First-principles data

r²SCAN+rVV10 predicts that the reaction Si-Si + NH3 → Si-NH2 + H-Si of one molecule with one Si-Si bond in x = 1.75 composition of a-SiOₓ modeled by Si₄₀O₇₀ (saddle point, typical Si–Si bond of 2.31 Å (attacked Si: 3 O, 1 Si, leaving Si: 3 O, 1 Si at 104°, 112°, 113° to the bond)) (remark: the glass is a bond-switching model; other bonds change too) has an imag. freq. (rest of host fixed) of 1374 cm^-1, an interatomic distance between the attacked and leaving silicon atoms of 2.51 Å, a distance between the attacked Si and the N of the molecule of 1.76 Å, a N(molecule)–H(transferred) distance of 1.51 Å and a distance between the leaving Si and the transferred H of 2.07 Å.
r²SCAN+rVV10 gives the reaction Si-H + NH3 → Si-NH2 + H2 of one molecule with one Si-H bond in Si-rich hydrogenated amorphous silicon nitride (a-SiN:H, 13 at.% H, Si₅₂N₅₆H₁₆ supercell) (at one 1.48 Å bond picked as typical, with the attacked Si bonded to H at 1.48, N at 1.75, N at 1.76 and Si at 2.25 Å, and the leaving H to 1 Si, at the transition state) (remark: the glass is a bond-switching model) an imag. freq. (rest of host fixed) of 483 cm^-1, a Si···H separation of the attacked centre and the leaving atom of 2.73 Å, a distance between the attacked Si and the N of the molecule of 1.79 Å, a N(molecule)–H(transferred) distance of 1.30 Å and a distance between the leaving H and the transferred H of 0.97 Å.
r²SCAN+rVV10 gives the reaction Si-O + HBr → Si-Br + H-O of one molecule with one Si-O bond in amorphous Si4O5N2 (at one 1.62 Å bond picked for a low transition state, with the attacked Si bonded to 2 O and 2 N, and the leaving O to 2 Si at an angle of 132° to the bond, at the transition state) (remark: a learned potential made the glass; the attacked bond doesn't fully break) an imag. freq. (rest of host fixed) of 32 cm^-1, a Si···O separation of the attacked centre and the leaving atom of 1.78 Å, a distance between the attacked Si and the Br of the molecule of 2.64 Å, a Br(molecule)–H(transferred) distance of 2.04 Å and a distance between the leaving O and the transferred H of 1.03 Å.
r²SCAN+rVV10 gives the reaction La-O + NH3 → La-NH2 + H-O of one molecule with one La-O bond in amorphous-phase La₂O₃ (activated complex, typical 2.36 Å La–O bond, attacked La bonded to 6 O, the O that leaves bonded to 4 La at 100°, 120° and 133° to the bond) (remark: a learned potential made the glass; other bonds change too; the attacked bond doesn't fully break; a higher saddle may lie on the way) an imag. freq. (rest of host fixed) of 733 cm^-1, a La···O separation of the attacked centre and the leaving atom of 2.58 Å, a distance between the attacked La and the N of the molecule of 2.90 Å, a N(molecule)–H(transferred) distance of 1.31 Å and a distance between the leaving O and the transferred H of 1.21 Å.
r²SCAN+rVV10 predicts that the reaction Si-O + NH3 → Si-NH2 + H-O of one molecule with one Si-O bond in boron-doped amorphous silica (4 B per 15 Si, Si₃₀B₈O₇₂ supercell) (in the activated complex for reaction at Si in 4-fold O coordination, cleaving a typical 1.61 Å bond to O that links 2 Si at an angle of 148°) (remark: the glass is a bond-switching model) has an imag. freq. (rest of host fixed) of 180 cm^-1, a Si···O separation of the attacked centre and the leaving atom of 2.56 Å, a distance between the attacked Si and the N of the molecule of 1.82 Å, a N(molecule)–H(transferred) distance of 1.12 Å and a distance between the leaving O and the transferred H of 1.42 Å.
r²SCAN+rVV10 gives the reaction Si-O + CH3OH → Si-OCH3 + H-O of one molecule with one Si-O bond in amorphous-phase HfSiO₄ (transition-state structure at a typical bond of length 1.63 Å, where the Si under attack has 4 O neighbors and the departing O has 1 Si and 1 Hf, at 137° to the bond) (remark: a learned potential made the glass; other bonds change too; the highest of 2 saddles; the attacked bond doesn't fully break; a higher saddle may lie on the way) an imag. freq. (rest of host fixed) of 129 cm^-1, a Si···O separation of the attacked centre and the leaving atom of 1.71 Å, a distance between the attacked Si and the O of the molecule of 2.79 Å, an O(molecule)–H(transferred) distance of 2.98 Å and a distance between the leaving O and the transferred H of 1.01 Å.
r²SCAN+rVV10 predicts that the reaction Si-H + HCl → Si-Cl + H2 of one molecule with one Si-H bond in amorphous hydrogenated silicon with 10 at.% hydrogen content (simulated as H₁₂Si₁₀₈) (at one 1.49 Å bond picked for a low transition state, with the attacked Si bonded to H at 1.49, Si at 2.40, Si at 2.44 and Si at 2.47 Å, and the leaving H to 1 Si, at the transition state) (remark: a learned potential made the glass; other bonds change too; the highest of 2 saddles; a higher saddle may lie on the way) has an imag. freq. (rest of host fixed) of 163 cm^-1, a Si···H separation of the attacked centre and the leaving atom of 1.77 Å, a distance between the attacked Si and the Cl of the molecule of 3.36 Å, a Cl(molecule)–H(transferred) distance of 1.99 Å and a distance between the leaving H and the transferred H of 0.84 Å.